HSE06 hybrid DFT predicts that vanadium incorporated on the B sublattice in zinc-blende BN (charge -1, spin 3/2, about C3v symmetry, nucleus: N with 4 B at 1.53 to 1.57 Å, 4.03 Å from the atom with the most spin, mean of 3 alike) has an isotropic ¹⁴N hyperfine coupling a of 4.18 MHz, an axial ¹⁴N hyperfine coupling b (A∥ = a + 2b) of 0.17 MHz, a quadrupole coupling eQVzz/h of ¹⁴N of -0.53 MHz, a field-gradient asymmetry η of 0.04, a net spin on the atom (in its Voronoi cell) of 0.009 electrons and a net s spin on the atom (in its PAW sphere) of 0.004 electrons.
HSE06 on r2SCAN geometries gives an H on metal at an O vacancy holding one H (charge -1; with two electrons trapped on metals) in amorphous form of InGaZnO₄ (remark: such values missed their lab check, which had only other elements; a learned potential made the glass; most sites may ionize in a larger cell; some sites aren't minima in HSE06; some sites include a lasting rearrangement of the glass; most sites are probably less stable than at charge +1) a size of the quadrupole coupling C_Q of ²H (mean over 66 sites) of 0.067 MHz, a size of the quadrupole coupling C_Q of ²H (lowest of 66 sites) of 0.029 MHz, a size of the quadrupole coupling C_Q of ²H (highest of 66 sites) of 0.105 MHz, a scatter (1σ) of the size of the quadrupole coupling C_Q of ²H (over 66 sites) of 0.016 MHz, a size of the quadrupole coupling C_Q of ²H (mean over the 7 sites where it's bonded to 1 Ga) of 0.078 MHz and a size of the quadrupole coupling C_Q of ²H (mean over the 14 sites where it's bonded to 1 Ga and 1 Zn) of 0.073 MHz.
r2SCAN+rVV10 gives the reaction O(g) → O(surface) on otherwise bare NiSi(010) slab (Pnma, with b the smallest lattice parameter) carrying 21.3 O adatoms per nm² (periodic surface cell, 1.13 nm² in area) (remark: not checked against measurements; a rebuilt layer, which a real surface needn't reach; the starting surface has a lower form) a mean reaction energy (from zero up to this coverage) of -6.86 eV.
binary-encounter-Bethe (BEB) theory on G0W0 levels//ωB97X-D3(BJ) predicts that gaseous Al(tBu)2 (name: bis(tert-butyl)aluminium) (remark: not checked against measurements) has an electron-impact ionization rate coefficient (Maxwellian electrons, kT = 2 eV) of 1.3e-15 m³/s, an electron-impact ionization rate coefficient (Maxwellian electrons, kT = 3 eV) of 8.1e-15 m³/s, an electron-impact ionization rate coefficient (Maxwellian electrons, kT = 5 eV) of 4.4e-14 m³/s and an electron-impact ionization rate coefficient (Maxwellian electrons, kT = 10 eV) of 2.1e-13 m³/s.
rev-vdW-DF2//r2SCAN+rVV10 predicts that the reaction O-SnI3* + H2O → O-SnI2(OH)* + HI (co-reactant's ligand exchange; following O-H* + SnI4 → O-SnI3* + HI; the grafted Sn is bonded to one O and one OH of the surface) on hydroxylated rutile SnO2(110), with 4.7 terminal OH and 4.7 bridging OH per nm² (1.29 nm² cell) (remark: r2SCAN+rVV10 missed its lab check on barriers; sensitive to the slab's thickness; the saddle may be that of another motion) has an activation barrier (from the adsorbed state) of 1.16 eV, a transition-state energy (relative to the separated reactants) of 0.55 eV, a reverse barrier (from the adsorbed products) of 0.02 eV and an overall barrier (largest rise from any state to a later one, desorption included) of 1.43 eV.
rev-vdW-DF2 gives the band of the C-C stretch of CH3 bonded to C (the lower in wavenumber of 2 such; 2 modes per cell) at the reacting site after the step O-H* + SiMe3(NEt2) → O-SiMe2(NEt2)* + CH4 on amorphous SiO₂ with 4.1 OH/nm² (computational cell 1.5 nm² in area) (remark: not checked against measurements; one small patch, and a learned potential made the glass; the product may have lower forms) an infrared intensity (per cell, field normal to the surface) of 1.5 km/mol.
r2SCAN+rVV10 predicts that the band of the Si-Cl stretch of Cl bonded to Si (one mode per cell) at the reacting site before the step Cl* + H* → HCl(g) (with one atom from each of two neighbouring top atoms that aren't dimerised (SiH-Cl and GeH-H); each site atom also has an outer H) on Si(001)-2×1 with all other surface sites capped by H (computational cell 2.4 nm² in area) has a harmonic wavenumber of 532 cm-1 and a harmonic wavenumber with D in place of H of 525 cm-1.
LC-ωPBE-D3(BJ)/SMD//B3LYP-D4 predicts that the aqueous cleavage of the Si-O bond of Si(CH3)(OH)2-OSiH3 (a cluster model of a low-k organosilicate) by water (4 further explicit waters, in pure water, associative path) (remark: this method missed its lab check; the change with temperature is unreliable) has a log10 of the Eyring rate per bond in s⁻¹ (80 °C, in pure water) of -3.8 and a log10 of the Eyring rate per bond in s⁻¹ (160 °C, in pure water) of -2.6.
r2SCAN+rVV10 predicts that Sc/V co-doped orthorhombic Pbcn HfO₂ with 3.12% Sc and 3.12% V on the cation sites (stress-free, Hf₃₀ScVO₆₄ SQS supercell, one configuration) has an effective coordination number of Sc of 5.9, a mean bond length of Sc of 2.103 Å, an effective coordination number of Hf of 5.8, a mean bond length of Hf of 2.078 Å, an effective coordination number of V of 4.9 and a mean bond length of V of 1.848 Å.
r2SCAN meta-GGA predicts that an O vacancy near the interface of HfO2/SiO2 on Si(110) (0.3 Å into the amorphous SiO2 from interface 2, the first interface of SiO2 with HfO2, at a site bonded to 1 Hf + 1 Si) (remark: one site in one model; one charge is only metastable; includes a wider rearrangement of the stack; not converged with the cell's size; the same calculation in HSE06 missed its lab check) has a transition level above valence band of Si (+2/+1) of 1.72 eV and a transition level above valence band of Si (+2/0) of 0.91 eV.
HSE06 hybrid DFT predicts that an added O atom (bonded to 1 O at 1.41 Å, 1 Zn at 2.01 Å and 1 In at 2.33 Å; 6.2 Å into the amorphous InGaZnO4 from the interface) at interstitial O (charge +2; 6.2 Å into the amorphous InGaZnO4 from the interface) in a stack of amorphous SiO2 on amorphous InGaZnO4 (remark: one small model of the interface; includes a wider rearrangement of the stack; an unsure alignment; atoms move off their sites) has an intrinsic-atomic-orbital (IAO) charge of O (ground state) of -0.55 e.
r2SCAN meta-GGA gives interstitial Au in 4H-SiC [P63mc] (4H polytype, charge +1, on the Si site with 4 C at 1.89 to 1.90 Å) a Bader charge of Si (one atom 1.1 Å from the defect's centre) of 2.75 e, a Bader charge of C (mean over 2 atoms 1.8 Å from the defect's centre) of -2.68 e, a Bader charge of C (mean over 2 atoms 2.8 Å from the defect's centre, the lower in value of 2 sorts there) of -2.83 e, a Bader charge of C (mean over 2 atoms 2.8 Å from the defect's centre, the higher in value of 2 sorts there) of -2.37 e, a Bader charge of Si (mean over 4 atoms 2.8 Å from the defect's centre) of 2.75 e and a Bader charge of Si (mean over 3 atoms 3.7 Å from the defect's centre) of 2.74 e.
r2SCAN meta-GGA predicts that a Zn atom (bonded to 4 O; 3.61 Å from the defect) at an O vacancy (charge +2; the missing O was bonded to 1 Ga and 2 Zn; nearest metals Zn at 2.2 Å, Zn at 2.3 Å, Ga at 2.7 Å, Ga at 3.1 Å and Zn at 3.3 Å) in Ga-Zn-O in the amorphous phase (Ga:Zn at. ratio 1:5) (remark: such values missed their lab check; a learned potential made the glass; includes a lasting rearrangement of the glass) has a quadrupole coupling C_Q of ⁶⁷Zn of 26.4 MHz and a field-gradient asymmetry η of 0.50.
LAK on r2SCAN geometries gives an O atom (bonded to 3 In; 3.35 Å from the defect) at an O vacancy with one H 2.1 Å away (charge -1; as H on metal; the missing O was bonded to 2 In and 1 Ga; the metals nearest to the vacant site are Ga at 1.6 Å, In at 2.0 Å, In at 2.2 Å, In at 3.7 Å and Ga at 3.7 Å) in amorphous In-Ga oxide (In:Ga = 1:1) (remark: such values missed their lab check; a learned potential made the glass; it may ionize in a larger cell; metals trap two of the electrons, and in HSE06 such forms are almost never as stable as charge +1) a quadrupole coupling C_Q of ¹⁷O of 5.42 MHz.
HSE06 ΔSCF on r2SCAN+rVV10 geometries predicts that a surface Hf atom (bonded to 6 O, and to O of the adsorbate; 1.6 Å below the adsorbate-free surface's top heavy atom) beside the adsorbed product of the step Ru(dmbd)(CO)3 → Ru(dmbd)(CO)2* + CO (dmbd = 2,3-dimethylbutadiene) on monoclinic HfO₂(1̄11) hydroxylated to 2.3 bridged and 2.3 terminal OH groups/nm² (adsorbate coverage of 0.76 per nm²) (remark: its lab check passed, but had no case like this; its calibration, in a metal, may not carry over; the product may have lower forms; less sure for a transition metal in a compound) has a core-level Hf 4f7/2 binding energy (from the vacuum level of the adsorbate-free surface, calibrated to one measured line) of 21.66 eV.
RPBE + harmonic transition-state theory on rescaled r2SCAN geometries and vibrations gives migration of the B interstitial in TaSi₂ [P6₂22, No. 180] ([001] direction, where diffusivity is lowest) (remark: not checked against measurements; most of the impurity would be trapped at vacancies, so a measured diffusivity would be lower) a log10 of the diffusivity in m²/s (100 °C) of -31.9, a log10 of the diffusivity in m²/s (400 °C) of -20.3, a log10 of the diffusivity in m²/s (800 °C) of -14.9, an activation energy of diffusion (Arrhenius slope at 400 °C) of 1.93 eV and a log10 of the diffusion prefactor D0 in m²/s (400 °C) of -5.8.
r2SCAN meta-GGA gives the V_W defect in 2H-WSe₂ [P6₃/mmc, No. 194] (M_tot = 2 μ_B at q = 0, M_tot = 3 μ_B at q = -1, metastable state at q = 0) (remark: the spin is unsure) a mass-weighted displacement ΔQ between the charge states (0/-1) of 3.23 amu^½ Å and a largest displacement of an atom between the charge states (0/-1) of 0.11 Å.
binary-encounter-Bethe (BEB) theory on G0W0 levels//ωB97X-D3(BJ) predicts that gaseous GeMe3(CF3) (name: trimethyl(trifluoromethyl)germane) (remark: not checked against measurements) has a total electron-impact ionization cross section at 12 eV of 0.218 Å², a total electron-impact ionization cross section at 15 eV of 1.22 Å², a total electron-impact ionization cross section at 20 eV of 4.64 Å², a total electron-impact ionization cross section at 30 eV of 10.3 Å², a total electron-impact ionization cross section at 50 eV of 15.5 Å² and a total electron-impact ionization cross section at 70 eV of 17.0 Å².
HSE06 on r2SCAN geometries predicts that an O atom (bonded to 3 In and 1 Ga; 3.49 Å from the defect) at an O vacancy (charge 0; the missing O was bonded to 4 In; nearest metals In at 1.5 Å, In at 2.2 Å, In at 2.2 Å, In at 2.5 Å and In at 3.7 Å) in In-Ga-O in the amorphous phase (In:Ga at. ratio 3:1) (remark: such values missed their lab check; a learned potential made the glass; the sign means little, as η is near 1) has a quadrupole coupling C_Q of ¹⁷O of 1.76 MHz.
DD-RSH-CAM gives interstitial Pd in GaAl3P4 [P-43m] (an ordered alloy) (remark: a lower state may be missing; a further charge may be stable; this method missed its lab check) a highest stable charge of 1 e and a lowest stable charge of 0.00 e.
harmonic transition-state theory on RPBE//rev-vdW-DF2 predicts that dissociation of one (CH₃)₃CN ligand from adsorbed Mo((CH₃)₃CN)2(N(CH₃)₂)2, giving Mo((CH₃)₃CN)(N(CH₃)₂)2* and (CH₃)₃CN*, on Mo(110) at a CH₃ precoverage of 5.7 nm⁻² (slab area 1.75 × 10⁻¹⁴ cm² per cell) (remark: getting through the layer probably has a higher barrier; may be too fast, as any rise to the separated fragments isn't counted; the reactant is unbound in this method, so this means little) has a log10 of the forward rate constant in s⁻¹ (200 °C) of -41.4, a log10 of the forward rate constant in s⁻¹ (300 °C) of -33.2 and a log10 of the forward rate constant in s⁻¹ (400 °C) of -27.3.
r2SCAN meta-GGA gives a Zn atom (bonded to 4 O; 2.48 Å from the defect) at interstitial H (charge +1; as a hydroxyl; nearest metals Zn at 2.3 Å, Zn at 2.5 Å, Zn at 2.5 Å, Zn at 2.6 Å and Ga at 2.8 Å) in amorphous indium gallium zinc oxide with an atomic ratio of In:Ga:Zn = 2:1:3 (remark: not checked against measurements; a learned potential made the glass; without the cell's charged background, about 0.2 eV higher per unit of positive charge; with the core hole its sign may differ) an initial-state Zn 1s binding-energy shift (relative to its element's mean in the defect-free film) of -0.11 eV and an initial-state Zn 1s binding-energy shift (relative to the same atom without the defect) of 0.25 eV.
ωB97M-V/SMD//B3LYP-D4 predicts that Si–H bond cleavage in the silicon cluster model Si(SiH₃)₃-H by OH⁻ in aqueous solution (2 added explicit waters, c(etchant) = 1 mol/L, along the associative path) (remark: this method missed its lab check) has a gas-phase electronic part of the Gibbs energy barrier at 25 °C of -84.6 kJ/mol, a continuum solvation part of the Gibbs energy barrier at 25 °C of 97.9 kJ/mol, a zero-point part of the Gibbs energy barrier at 25 °C of 1.5 kJ/mol, a thermal enthalpy part of the Gibbs energy barrier at 25 °C of -0.6 kJ/mol and an entropic (-TΔS) part of the Gibbs energy barrier at 25 °C of 50.4 kJ/mol.
r2SCAN+rVV10 gives a bilayer of WSSe (Se-W-S from the bottom) on WSSe (S-W-Se from the bottom) with its upper layer shifted 5/12 of the cell's long diagonal from AbA AbA stacking (at -2% biaxial strain, sites lettered from the bottom, anions in capitals, AbA BcB is at 1/3) (remark: not checked against measurements) an energy relative to AbA BcB stacking of 6.57 meV per unit cell, an interlayer spacing between the facing atomic planes of 3.410 Å and an electrostatic potential step (vacuum above minus below) of -18.4 mV.